First-principles data

transition-state theory on rev-vdW-DF2//r2SCAN+rVV10 predicts that the ligand transfer F* + Al(CH3)3 → CH3* + AlF(CH3)2, which hands CH3 to a top Si atom (originally bonded to 3 O and 1 F) on (101) surface of α-cristobalite SiO2 with 4.9 F/nm² (1.63 nm² cell) (remark: r2SCAN+rVV10 missed its lab check on barriers; a higher saddle may lie on the way) has a log10 of the reaction rate per free site (s⁻¹) from the gas at 1 Torr and 150 °C of -3.9, a log10 of the reaction rate per free site (s⁻¹) from the gas at 1 Torr and 250 °C of -3.3, a log10 of the reaction rate per free site (s⁻¹) from the gas at 1 Torr and 350 °C of -2.8, a log10 k (k in s⁻¹) at 150 °C, starting from the adsorbed state of 4.0, a log10 k (k in s⁻¹) at 250 °C, starting from the adsorbed state of 5.4 and a log10 k (k in s⁻¹) at 350 °C, starting from the adsorbed state of 6.3.

DFT (PBEsol) gives the C54 TiSi2(001) / 7 atomic planes of Ta-terminated rock-salt TaN(111) / C54 TiSi2(001) junction (listed from the bottom up, matched at 3:7:3 surface cells, strained by up to 0.4%, each crystal's close-packed rows turned from the last one's by 18° then 18°, with a the shortest axis and c the longest) (remark: the same calculation in r2SCAN missed its lab check; an idealized interface; a lower structure may exist) an adhesive work between TaN and the TiSi2 above it of 4.56 J m⁻².

r2SCAN+rVV10 predicts that an unsupported w-GaN(10-10) film (P6_3mc, 2 cation layers) (bare) (remark: not checked against measurements; the film left that phase as it relaxed, and what it became depends on the search) has a layer-resolved ECoN averaged over both slab faces, cation layer 1 from the surface of 3.3.

harmonic transition-state theory on r2SCAN+rVV10//rev-vdW-DF2 gives SiHF2* dissociation to SiF2* + H* at the (211) surface of rhodium (remark: the same calculation in rev-vdW-DF2 missed its lab check on barriers; the saddle is mainly another motion than the bond's breaking; the slab's lower magnetic state isn't used) a decadic logarithm of the forward rate coefficient in s⁻¹ at 200 °C of 11.9, a decadic logarithm of the forward rate coefficient in s⁻¹ at 300 °C of 11.9, a decadic logarithm of the forward rate coefficient in s⁻¹ at 400 °C of 12.0 and a 300 °C reverse rate constant per site at unit coverages, log10(k/s⁻¹) of -0.5.

r2SCAN meta-GGA predicts that a free-standing 0.69 nm thick (111) film of Al (Fm-3m) (3 atomic layers, with 7.3 H atoms/nm² adsorbed in an ordered layer on the top face) (remark: this method missed its lab check on elements' work functions; the adsorbed layer is unstable against desorbing as molecules) has a (Φ_top + Φ_bottom)/2 of 3.82 eV.

PBEsol at r2SCAN's lattice gives a Lu-for-Hf substitution complexed with a C-for-O substitution in monoclinic HfO2 (P2_1/c) (charge +2, at a 3-fold site of O, C1 symmetry, local vibrational mode: the highest of 2, mainly a stretch of O-C) (remark: its lab check passed, but had no case like this) a harmonic wavenumber ν̃ of 1074 cm⁻¹.

ωB97X-D3(BJ) predicts that gaseous BeMe (name: methylberyllium) has an energy of zero-point vibrations of 0.956 eV, a minimum harmonic frequency ω_min of 583 cm⁻¹ and an ω_max (harmonic) of 3112 cm⁻¹.

r2SCAN meta-GGA predicts that an O atom (neighbours Ga at 1.84 Å (which has 4 O), Zn at 1.94 Å (4 O), In at 2.08 Å (5 O); 3.29 Å from the defect) at an O vacancy (charge 0; the missing O was bonded to 1 In, 1 Ga and 1 Zn; nearest metals Zn at 1.6 Å, Ga at 1.8 Å, In at 2.5 Å, Zn at 2.6 Å and In at 3.1 Å) in amorphous InGaZnO4 with a low mass density of 5.24 g cm⁻³ (remark: such values missed their lab check; a learned potential made the glass) has a ¹⁷O quadrupolar coupling constant C_Q of 4.34 MHz and an EFG asymmetry parameter η of 0.36.